First-principles data

According to RPBE ΔSCF on r2SCAN+rVV10 geometries, a C atom (in C5MoO5; bonded to O and Mo; C-O 1.14 Å, C-Mo 2.00 Å; one of 2 alike) of reacted Mo(CO)6 (split into C5MoO5 (on Ir and O) and CO (on Ir)) on Ir(111)-(2×2)-O (θ = 1/4, fcc sites) (at a coverage of 0.98/nm²) (remark: its lab check passed, but had no case like this; other products may be lower) has a core-level C 1s binding energy (from the Fermi level, calibrated to one measured line) of 285.53 eV.
At the r2SCAN ΔSCF on r2SCAN+rVV10 geometries level, a C atom (bonded to 3 H and C; one of 6 alike) of gaseous tris(diethylamido)gallium (Ga(NEt2)3) (isolated molecule) (remark: its lab check passed, but lacked some of these elements) shows a core-level C 1s binding energy (from the vacuum level, calibrated to one measured line) of 290.06 eV, a core-level C 1s binding-energy shift (relative to C bonded to 4 H in gaseous CH4) of -0.78 eV, an initial-state part of the C 1s shift (relative to C bonded to 4 H in gaseous CH4) of 0.10 eV and a final-state (screening) part of the C 1s shift (relative to C bonded to 4 H in gaseous CH4) of -0.88 eV.
At the PBEsol ΔSCF on r2SCAN+rVV10 geometries level, a C atom (in C6H16HfN2; bonded to 2 H, N and C; one of 2 alike) of the adsorbed product of the step N-H* + N-Hf(NEtMe)3* → (N)2Hf(NEtMe)2* + HNEtMe (earlier: Hf(NEtMe)4 binds at N-H and loses NEtMe as HNEtMe) on β-Si3N4 (0001) facet functionalized with NH2 at 6.0/nm² and NH at 6.0/nm² (at a coverage of 0.67/nm²) (remark: its lab check passed, but had no case like this; the product may have lower forms) shows a core-level C 1s binding energy (from the vacuum level of the adsorbate-free surface, calibrated to one measured line) of 289.41 eV.
At the r2SCAN ΔSCF on r2SCAN+rVV10 geometries level, a C atom (in C8H19MoN2; bonded to N and 3 C; one of 2 alike) of the adsorbed product of the step O-Mo(NtBu)2(NMe2)* → O-MoH(NtBu)2* + MeN=CH2 (earlier: Mo(NtBu)2(NMe2)2 binds at O-H and loses NMe2 as HNMe2) on α-cristobalite SiO2(101) with 4.9 Q³ silanols/nm² (at a coverage of 0.61/nm²) (remark: its lab check passed, but had no case like this; the product may have lower forms) shows a core-level C 1s binding energy (from the vacuum level of the adsorbate-free surface, calibrated to one measured line) of 291.17 eV.
According to RPBE ΔSCF on r2SCAN+rVV10 geometries, a C atom (bonded to 2 O and C, and to Al of the surface) of intact adsorbed acetic acid on bare Al(111) (coverage 0.91 per nm²) (remark: its lab check passed, but had no case like this) has a core-level C 1s binding energy (from the Fermi level, calibrated to one measured line) of 286.45 eV.
At the PBEsol ΔSCF on r2SCAN+rVV10 geometries level, a C atom (bonded to H, O and C, and to O of the surface) of intact adsorbed MeCHO on hydroxylated m-HfO2(-111) with terminal and bridging OH coverages of 2.3 and 2.3 nm⁻² (at a coverage of 0.76/nm²) (remark: its lab check passed, but had no case like this; a bond of the surface opens) shows a core-level C 1s binding energy (from the vacuum level of the adsorbate-free surface, calibrated to one measured line) of 292.38 eV.
According to HSE06 ΔSCF on r2SCAN+rVV10 geometries, a C atom (bonded to H and 2 C; C-C 1.35 to 1.49 Å; one of 2 alike) of gaseous cyclopentadiene (CpH) (isolated, in vacuum) has a core-level C 1s binding energy (from the vacuum level, calibrated to one measured line) of 290.07 eV and a core-level C 1s binding-energy shift (relative to C bonded to 4 H in gaseous CH4) of -0.77 eV.
At the RPBE ΔSCF on r2SCAN+rVV10 geometries level, a C atom (in C2H5S; bonded to 3 H and C) of reacted EtSH (split into C2H5S (on Rh) and H (on Rh)) on pristine Rh(111) (at a coverage of 1.01/nm²) (remark: its lab check passed, but had no case like this; other products may be lower) shows a core-level C 1s binding energy (from the Fermi level, calibrated to one measured line) of 284.92 eV.
At the RPBE ΔSCF on r2SCAN+rVV10 geometries level, a C atom (in C4H10Ga; bonded to 2 H, C and Ga) of reacted GaEt3 (split into C4H10Ga (on W) and C2H5 (on W)) on pristine W(110) (at a coverage of 0.88/nm²) (remark: its lab check passed, but had no case like this; other products may be lower) shows a core-level C 1s binding energy (from the Fermi level, calibrated to one measured line) of 283.69 eV.
According to r2SCAN ΔSCF on r2SCAN+rVV10 geometries, a C atom (bonded to 3 F and C; one of 2 alike) of intact adsorbed hexafluoroacetylacetone (enol) on bare, unpassivated (100) TiN (at a coverage of 0.86/nm²) (remark: its lab check passed, but had no case like this; at best metastable, as a reacted form is lower) has a core-level C 1s binding energy (from the Fermi level, calibrated to one measured line) of 292.21 eV.
According to PBEsol ΔSCF on r2SCAN+rVV10 geometries, a C atom (in C8H13Pt; bonded to H, 2 C and Pt, and to Mo of the surface) of the adsorbed product of the step Pt(MeCp)Me3 → Pt(MeCp)Me2* + Me* on pristine Mo(110) (at a coverage of 0.89/nm²) (remark: its lab check passed, but had no case like this; the product may have lower forms) has a core-level C 1s binding energy (from the Fermi level, calibrated to one measured line) of 284.52 eV.
According to HSE06 ΔSCF on r2SCAN+rVV10 geometries, a C atom (bonded to 3 H and Si; one of 8 alike) of gaseous octamethylcyclotetrasiloxane (OMCTS) (isolated molecule) has a core-level C 1s binding energy (from the vacuum level, calibrated to one measured line) of 289.79 eV and a core-level C 1s binding-energy shift (relative to C bonded to 4 H in gaseous CH4) of -1.05 eV.
According to RPBE ΔSCF on r2SCAN+rVV10 geometries, a C atom (bonded to 3 H and C; C-C 1.52 Å; one of 2 alike) of intact adsorbed AlEt3 on pristine Ru(0001) (at a coverage of 0.99/nm²) (remark: its lab check passed, but had no case like this; partly dissociated, with a bond stretched by over 18%) has a core-level C 1s binding energy (from the Fermi level, calibrated to one measured line) of 284.34 eV.
At the RPBE ΔSCF on r2SCAN+rVV10 geometries level, a C atom (bonded to N and 3 C; one of 2 alike) of gaseous bis(tert-butylamino)silane (SiH2(NHtBu)2) (isolated, in vacuum) shows a core-level C 1s binding energy (from the vacuum level, calibrated to one measured line) of 291.31 eV and a core-level C 1s binding-energy shift (relative to C bonded to 4 H in gaseous CH4) of 0.47 eV.
At the PBEsol ΔSCF on r2SCAN+rVV10 geometries level, a C atom (bonded to H and 2 C; C-C 1.40 to 1.41 Å; one of 2 alike) of intact adsorbed ZrCp(NMe2)3 on clean α-Al2O3(0001) (at a coverage of 0.73/nm²) (remark: its lab check passed, but had no case like this; partly dissociated, with a bond stretched by over 18%; at best metastable, as a reacted form is lower) shows a core-level C 1s binding energy (from the vacuum level of the adsorbate-free surface, calibrated to one measured line) of 289.50 eV.
At the r2SCAN ΔSCF on r2SCAN+rVV10 geometries level, a C atom (bonded to 2 H, C and S) of gaseous ethanethiol (EtSH) (isolated, in vacuum) shows a core-level C 1s binding energy (from the vacuum level, calibrated to one measured line) of 291.54 eV, a core-level C 1s binding-energy shift (relative to C bonded to 4 H in gaseous CH4) of 0.70 eV, an initial-state part of the C 1s shift (relative to C bonded to 4 H in gaseous CH4) of 1.58 eV and a final-state (screening) part of the C 1s shift (relative to C bonded to 4 H in gaseous CH4) of -0.88 eV.
At the RPBE ΔSCF on r2SCAN+rVV10 geometries level, a C atom (in C10H9Ru; bonded to H, 2 C and Ru; one of 9 alike) of the adsorbed product of the step RuCp2 → C10H9Ru* + H* (RuCp2 dissociates at a C-H bond of a ring) on pristine Pt(111) (at a coverage of 0.94/nm²) (remark: its lab check passed, but had no case like this; the program warned about the relaxation's electronic state; the product may have lower forms; a charge-transfer final state, so the main line may lie higher) shows a core-level C 1s binding energy (from the Fermi level, calibrated to one measured line) of 284.84 eV.
According to HSE06 ΔSCF on r2SCAN+rVV10 geometries, a C atom (bonded to H, N and C; one of 2 alike) of intact adsorbed pyridine on hydroxylated monoclinic ZrO2(-111), with 4.5 bridging OH per nm² (coverage 0.75 per nm²) (remark: its lab check passed, but had no case like this) has a core-level C 1s binding energy (from the vacuum level of the adsorbate-free surface, calibrated to one measured line) of 290.82 eV.
According to PBEsol ΔSCF on r2SCAN+rVV10 geometries, a C atom (in C2H6ClSi; bonded to 3 H and Si; one of 2 alike) of reacted SiMe2Cl2 (split into C2H6ClSi (on Si) and Cl (on Si)) on clean Si(100)-p(2×2) with buckled dimers (at a coverage of 0.85/nm²) (remark: its lab check passed, but had no case like this; other products may be lower) has a core-level C 1s binding energy (from the vacuum level of the adsorbate-free surface, calibrated to one measured line) of 289.24 eV.
According to r2SCAN ΔSCF on r2SCAN+rVV10 geometries, a C atom (bonded to 3 H and O; one of 4 alike) of gaseous tetramethoxotitanium (Ti(OMe)4) (isolated molecule) has a core-level C 1s binding energy (from the vacuum level, calibrated to one measured line) of 291.95 eV, a core-level C 1s binding-energy shift (relative to C bonded to 4 H in gaseous CH4) of 1.11 eV, an initial-state part of the C 1s shift (relative to C bonded to 4 H in gaseous CH4) of 1.72 eV and a final-state (screening) part of the C 1s shift (relative to C bonded to 4 H in gaseous CH4) of -0.61 eV.
According to r2SCAN ΔSCF on r2SCAN+rVV10 geometries, a C atom (bonded to H, O and C) of intact adsorbed MeCHO on pristine Cu(111) (at a coverage of 1.14/nm²) has a core-level C 1s binding energy (from the Fermi level, calibrated to one measured line) of 285.87 eV.
According to RPBE ΔSCF on r2SCAN+rVV10 geometries, a C atom (bonded to 3 H and N; one of 2 alike) of gaseous 1,3-dimethylimidazol-2-ylidene (IMe) (isolated molecule) has a core-level C 1s binding energy (from the vacuum level, calibrated to one measured line) of 291.67 eV and a core-level C 1s binding-energy shift (relative to C bonded to 4 H in gaseous CH4) of 0.83 eV.
According to r2SCAN ΔSCF on r2SCAN+rVV10 geometries, a C atom (bonded to N and 3 C; C-N 1.46 Å, C-C 1.53 to 1.54 Å) of gaseous N,N'-di-tert-butylacetamidine (HtBu-amd) (isolated, in vacuum) has a core-level C 1s binding energy (from the vacuum level, calibrated to one measured line) of 290.92 eV, a core-level C 1s binding-energy shift (relative to C bonded to 4 H in gaseous CH4) of 0.08 eV, an initial-state part of the C 1s shift (relative to C bonded to 4 H in gaseous CH4) of 1.39 eV and a final-state (screening) part of the C 1s shift (relative to C bonded to 4 H in gaseous CH4) of -1.31 eV.
At the r2SCAN ΔSCF on r2SCAN+rVV10 geometries level, a C atom (in C9H24HfN3; bonded to 3 H and N; one of 3 alike) of the adsorbed product of the step N-H* + Hf(NEtMe)4 → N-Hf(NEtMe)3* + HNEtMe on AlN(10-10), with one NH2 on each top Al and one H on each top N (coverage 1.08 per nm²) (remark: its lab check passed, but had no case like this; the product may have lower forms) shows a core-level C 1s binding energy (from the vacuum level of the adsorbate-free surface, calibrated to one measured line) of 289.24 eV.
At the HSE06 ΔSCF on r2SCAN+rVV10 geometries level, a C atom (bonded to 2 H, N and C; one of 2 alike) of gaseous bis(1-dimethylamino-2-methyl-2-propoxo)nickel (Ni(dmamp)2) (isolated, in vacuum) (remark: its lab check passed, but lacked some of these elements) shows a core-level C 1s binding energy (from the vacuum level, calibrated to one measured line) of 290.80 eV and a core-level C 1s binding-energy shift (relative to C bonded to 4 H in gaseous CH4) of -0.04 eV.
At the RPBE ΔSCF on r2SCAN+rVV10 geometries level, a C atom (bonded to O and Co, and to 2 Ru and Al of the surface; one of 2 alike) of intact adsorbed CoCp(CO)2 on bare RuAl(110) (coverage 1.00 per nm²) (remark: its lab check passed, but had no case like this) shows a core-level C 1s binding energy (from the Fermi level, calibrated to one measured line) of 285.36 eV.
According to HSE06 ΔSCF on r2SCAN+rVV10 geometries, a C atom (in CH3; bonded to 3 H, and to O of the surface) of reacted AlMe2Cl (split into CH3AlCl (on O) and CH3 (on O)) on bare a-InGaZnO4 (at a coverage of 0.86/nm²) (remark: its lab check passed, but had no case like this; one small patch, and a learned potential made the glass; other products may be lower) has a core-level C 1s binding energy (from the vacuum level of the adsorbate-free surface, calibrated to one measured line) of 292.67 eV.
According to PBEsol ΔSCF on r2SCAN+rVV10 geometries, a C atom (bonded to 2 H, C and Al; one of 3 alike) of intact adsorbed AlEt3 on 4H-SiC(0001) surface with one OH bonded to each topmost Si atom (at a coverage of 1.02/nm²) (remark: its lab check passed, but had no case like this; an idealized termination) has a core-level C 1s binding energy (from the vacuum level of the adsorbate-free surface, calibrated to one measured line) of 287.71 eV and a core-level C 1s binding-energy shift (relative to the substrate's own line) of -0.15 eV.
At the HSE06 ΔSCF on r2SCAN+rVV10 geometries level, a C atom (bonded to 2 H, C and Pd; one of 2 alike) of gaseous (allyl)(cyclopentadienyl)palladium (PdCp(allyl)) (isolated, in vacuum) (remark: its lab check passed, but lacked some of these elements) shows a core-level C 1s binding energy (from the vacuum level, calibrated to one measured line) of 290.00 eV and a core-level C 1s binding-energy shift (relative to C bonded to 4 H in gaseous CH4) of -0.84 eV.
According to PBEsol ΔSCF on r2SCAN+rVV10 geometries, a C atom (bonded to 3 F and C; one of 2 alike) of gaseous (hexafluoroacetylacetonato)(vinyltrimethylsilane)copper (Cu(hfac)(vtms)) (isolated, in vacuum) (remark: its lab check passed, but lacked some of these elements) has a core-level C 1s binding energy (from the vacuum level, calibrated to one measured line) of 297.92 eV and a core-level C 1s binding-energy shift (relative to C bonded to 4 H in gaseous CH4) of 7.09 eV.
At the r2SCAN ΔSCF on r2SCAN+rVV10 geometries level, a C atom (bonded to H, O and C) of gaseous acetaldehyde (MeCHO) (isolated, in vacuum) shows a core-level C 1s binding energy (from the vacuum level, calibrated to one measured line) of 294.06 eV, a core-level C 1s binding-energy shift (relative to C bonded to 4 H in gaseous CH4) of 3.22 eV, an initial-state part of the C 1s shift (relative to C bonded to 4 H in gaseous CH4) of 3.24 eV and a final-state (screening) part of the C 1s shift (relative to C bonded to 4 H in gaseous CH4) of -0.02 eV.
At the HSE06 ΔSCF on r2SCAN+rVV10 geometries level, a C atom (bonded to 2 F and C; one of 2 alike) of gaseous tetrafluoroethylene (C2F4) (isolated, in vacuum) shows a core-level C 1s binding energy (from the vacuum level, calibrated to one measured line) of 296.51 eV and a core-level C 1s binding-energy shift (relative to C bonded to 4 H in gaseous CH4) of 5.67 eV.